Computed values

[r2SCAN] Ca2Cu6Ge5 [I4/mmm]: position of the reflectivity dip = 510 nm, reflectance at the dip minimum = 29 %
[r²SCAN+rVV10] SrLa5As6 [C2/m]: ΔH_f = -1.70 eV per atom